DFT results

| Compound | Space group | Case | Theory | Remark | Result | experimental value |
|---|---|---|---|---|---|---|
| rhombohedral ordered Na0.5Li0.5Ta0.5Nb0.5O3 | No. 146 | - | LDA | doubtful: it includes the strain energy of another functional's geometry | mixing energy relative to Li2TaNbO6 and Na2TaNbO6 in the R3 structure 17.17 meV/atom | - |
| orthorhombic yttrium oxide (Y2O3) | No. 56 | (0 1 0) surface, film thickness 18.2 Å | GGA-PBEsol | - | electron affinity χ 1.9 eV | Y2O3 (Ia-3): electron affinity = 1.84 eV |